Crystal & Space group & Functional & Result \\
\hline
WRh$_{2}$Ir & Amm2, #38 & r²SCAN & CIELAB lightness 83; CIELAB red-green coordinate a* 0.00; color parameter b* -2; CIELAB chroma C* 2 \\
DyCoSi$_{2}$ & Cmcm, #63 & r²SCAN & volume-normalised absorption cross-section of a small spherical particle in water over 400–700 nm 16 μm²/μm³; volume-normalised absorption cross-section of a small spherical particle in water over 700–1350 nm 8.0 μm²/μm³ \\
K$_{2}$Ba$_{3}$I$_{8}$ & C2/m, #12 & r2SCAN+rVV10 & d$_{NN}$(Ba–I) 3.39 Å; d$_{NN}$(K–I) 3.51 Å \\
ThUO$_{4}$ & R$\bar{3}$m, #166 & HSE06 & magnitude of the largest U magnetic moment within atomic spheres 1.74 μB \\
Cs$_{2}$PbAt$_{2}$Cl$_{2}$ & I4/mmm, #139 & r2SCAN+rVV10 & energy spacing of the two uppermost valence bands 0.41 eV \\
TiNbPd14 & P4/mmm & r²SCAN & hyperbolic bandwidth 0.00 eV; mean interband ε″ (800–2500 nm) 44 \\
Y4SiS3 & I4/mmm & r²SCAN & Bader volume averaged over Y sites 15.5 Å^3; Bader volume averaged over Si sites 32.6 Å^3; Bader volume averaged over S sites 27.7 Å^3 \\
La$_{8}$Bi$_{3}$Te$_{4}$Se & R$\bar{3}$m, #166 & r2SCAN+rVV10 & number of electrons in occupied 5d states per La atom 2.1; number of electrons in occupied 4f states per La atom 0.2; mean energy of the filled lanthanum 4f states measured from the Fermi level -1.96 eV; number of electrons in occupied 6s states per Bi atom 1.5; mean energy of the filled bismuth 6s states measured from the Fermi level -10.94 eV; number of electrons in occupied 6p states per Bi atom 3.6 \\